B2GP-PLYP-D3(BJ)//ωB97X-D3(BJ) gives the gas-phase ion-pair formation e⁻ + triazole → C2H2N3⁺ (SMILES C1=NC=N[N]1) + H⁻ + e⁻ (parent molecule: 1,2,4-triazole) (remark: not checked against measurements; a ground state's spin is unsure) an E_th (thermochemical, 0 K) of 14.32 eV.
ωB97M(2)//PBE0-D3(BJ) predicts that the gas-phase reaction SnH2Me2 → SnH2Me + Me has a bond strength as the dissociation enthalpy at T = 298 K of 295.4 kJ/mol.
LAK on r2SCAN geometries gives an In atom (neighbours O at 2.13, 2.15, 2.17, 2.23, 2.32 and 2.36 Å; nearest metal Zn at 3.15 Å; 5.19 Å from the defect) at an O vacancy holding one H (charge 0; as H on metal; the missing O was bonded to 1 In and 2 Zn; nearest metals In at 1.7 Å, Zn at 2.2 Å, Zn at 2.5 Å, Zn at 2.6 Å and Zn at 3.1 Å) in amorphous In-Zn-O with In:Zn = 1:5 (remark: not checked against measurements; a learned potential made the glass; the isotropic part lacks core polarization; this form is never the stable one in HSE06) an isotropic part of the ¹¹⁵In hyperfine tensor of -17.0 MHz, a smallest-magnitude eigenvalue of the In-115 hyperfine matrix of -15.5 MHz, a ¹¹⁵In A-tensor principal value (middle by absolute value) of -17.7 MHz and a largest-magnitude eigenvalue of the In-115 hyperfine matrix of -17.8 MHz.
GGA-PBEsol predicts that Ce-substituted Pca2₁ Hf0.5Zr0.5O2, 6.25% of cation sites ((001) film at +2% biaxial strain, one quasi-random Hf15Zr15Ce2O64 cell, uniform polarization reversal with the polar and spacer layers swapping roles) (remark: not checked against measurements) has an activation barrier for ferroelectric switching of 15.2 meV per formula unit, an energy offset of the reversed-polarization state from the starting state, without dopant migration of -0.2 meV per formula unit and a P_sp (half the switching charge along c) of 44.3 μC/cm2.